MgO (Fm-3m), N on O's site, neutral, 1 unpaired electron, 1e20 defects/cm³ by HSE06 (partly with r2SCAN force constants) + T-matrix and Boltzmann transport (remark: the same calculation in r2SCAN missed its lab check; leaves out scattering by the defect's spin or reorientation; the change in the bonds probably reaches beyond the atoms calculated) → relative decrease in lattice thermal conductivity κL at 300 K 16 %, extra thermal resistivity at T = 300 K 3.5 m K/kW
amorphous InGaZnO4 of low density (4.75 g/cm³), O atom (neighbours Ga at 1.80 Å (which has 4 O), Zn at 1.95 Å (4 O), In at 2.13 Å (5 O)), defect-free, quenched sample 7 by r2SCAN (remark: not checked against measurements; a learned potential made the glass) → initial-state chemical shift of the O 1s binding energy from its mean in the defect-free film -0.37 eV
single In atom on freestanding pristine monolayer PtSe2 in the 1T phase by RPBE on r2SCAN+rVV10 geometries (remark: the same calculation in r2SCAN+rVV10 missed its lab check; may not be converged) → depth of the deepest binding site below the free-atom energy (positive if bound) 0.99 eV, transition-state energy relative to the isolated atom, for passage through the sheet 1.01 eV
CHCHO + H⁺ + 2e⁻ channel in the electron ionization of gas-phase CH2CHO, parent molecule: vinoxy radical by r2SCAN-D4//ωB97X-D3(BJ) (remark: not checked against measurements; a species has a lower, rearranged form) → thermochemical threshold at 0 K 18.15 eV
rock salt-type GaN:Ca,Hf (4.17% Ca, 4.17% Hf, relative to all cations), cell and ions relaxed to zero stress, single Ga44Ca2Hf2N48 SQS cell by r2SCAN+rVV10 (remark: this method missed its lab check) → relative energy with respect to the wurtzite phase 736.8 meV per formula unit
Ni5Al3 (Cmmm), Al on the Ni site (AlNi), Ni on Wyckoff site 4h, axes chosen so that a < b by PBEsol + dilute-defect thermodynamics (remark: not checked against measurements) → effective energy of formation of the defect at low temperature, stoichiometric crystal 1.54 eV
adatom of Se on free-standing monolayer WSe2 (2H) under 2% biaxial compression by r2SCAN+rVV10 + SOC (remark: such values missed their lab check) → (0/-1) CTL above the VBM 1.64 eV, (0/-1) CTL below the CBM -0.22 eV, (0/-1) charge transition level relative to the vacuum level -3.39 eV
chain-C6 adsorbed on Al/Co-terminated CoAl(110), chain-C6: a chain of bare carbon atoms by rev-vdW-DF2 → d_min(C–Co), adsorbate C to surface Co 1.83 Å, d_min(C–Al), adsorbate C to surface Al 2.44 Å, longest C–C bond in the adsorbed species 1.32 Å
bare Mo(110) versus dried amorphous SiO2, with strained, exposed Si and 1.4 free OH per nm², initial uptake of MoCl5 after the inhibitor aniline (100 Pa; a full layer wherever it stays), precursor at 10 Pa by transition-state theory on rev-vdW-DF2//r2SCAN+rVV10 (no better than guessing on published processes) (remark: this method missed its lab check on sticking probabilities; first steps on ideal surfaces, not a film's selectivity; one patch of a glass that a learned potential made; the limits are for a further step that takes 1 s or no time; the slab has a lower form; this approach missed its lab check on selectivity; uptake on dried SiO2 is rough) → lower limit of log10 of the uptake rate on Mo(110) over that on dried SiO2 (250 °C) -2.9, lower limit of log10 of the uptake rate on Mo(110) over that on dried SiO2 (550 °C) -3.6, upper limit of log10 of the uptake rate on Mo(110) over that on dried SiO2 (250 °C) 0.0, upper limit of log10 of the uptake rate on Mo(110) over that on dried SiO2 (550 °C) -2.0
polar orthorhombic (Pca21) Hf0.5Zr0.5O2 with Mn on 6.25% of the cation sites and compensating vacancies on 3.12% of the O sites, stress-free, one quasi-random Hf15Zr15Mn2O62 cell by LDA (remark: not checked against measurements) → K_VRH 216 GPa, Hill shear modulus, GH 99 GPa
amorphous phase of In-Ga-Zn-O with 5:1:6 cation stoichiometry, O atom (bonded to 2 In and 2 Zn; to 1 In and 2 Zn without the defect; 2.82 Å from the defect) at interstitial H (charge -1; as a hydroxyl; nearest metals In at 2.5 Å, In at 2.6 Å, Zn at 2.6 Å, Zn at 2.7 Å and In at 2.9 Å) by r2SCAN (remark: such values missed their lab check; a learned potential made the glass; it may ionize in a larger cell; metals trap two of the electrons, and in HSE06 such forms are almost never as stable as charge +1; includes a lasting rearrangement of the glass; the sign means little, as η is near 1) → ¹⁷O quadrupole coupling C_Q (eQV_zz/h) -2.56 MHz, ηQ 0.97
ordered Hf0.5Zr0.5O2 (Pc), Ag interstitial (Ag_i), ordered alloy, lowest-energy configuration along the migration path by HSE06 (remark: a rival form or path lies close; not checked against measurements) → charge-state +2 relaxation volume, Fermi level pinned to the valence band edge 19.2 Å^3, ΔV_rel (q = +2, EF = EC) 22.7 Å^3
reaction Co(acac)* + O* → Co(CH3C(O)CHC(CH2)O)* + OH* on Co(0001), acac: acetylacetonate by harmonic transition-state theory on rev-vdW-DF2 (remark: this method missed its lab check on barriers; the barrier may be too low, as DFT didn't follow the whole path) → base-10 logarithm of the per-site forward rate constant in s⁻¹ at 200 °C and unit coverages 2.5, base-10 logarithm of the per-site forward rate constant in s⁻¹ at 300 °C and unit coverages 4.3, base-10 logarithm of the per-site forward rate constant in s⁻¹ at 400 °C and unit coverages 5.5, log10 kb (s⁻¹ per site, unit coverages) at 300 °C 3.5
Ru(0001) with no preadsorbed species, band of the antisymmetric Ru-S stretch of S bonded to C and three Ru (one mode per cell) at the reacting site after the step EtSH → SEt* + H* (EtSH dissociates at a bond to H), simulation cell of 1.0 nm² by r2SCAN+rVV10 (remark: not checked against measurements; the product may have lower forms) → IR intensity per cell with the field normal to the surface 0.0 km/mol
gaseous WF5(NCO), name: pentafluoro(isocyanato)tungsten by B2GP-PLYP-D3(BJ)//ωB97X-D3(BJ) (remark: not checked against measurements) → vertical IE 12.47 eV, IP_ad 11.43 eV, electron affinity (vertical) 2.77 eV, EA_ad 3.21 eV, vertical electron detachment energy of the anion 3.69 eV
monoclinic hafnium dioxide (P21/c), H-Ti pair (H_i–Ti_Hf), charge 0, spin 1/2, about C1 symmetry, nucleus: Ti with 7 O at 2.08 to 2.20 Å and 1 H at 2.20 Å, part of the defect and with the most spin by PBEsol on HSE06 geometries (remark: transition-metal guests' couplings missed their lab check; much of the isotropic part may be the PAW potential's error; the orbital term is left out, and may be large) → isotropic hyperfine parameter a for ⁴⁷Ti 34.0 MHz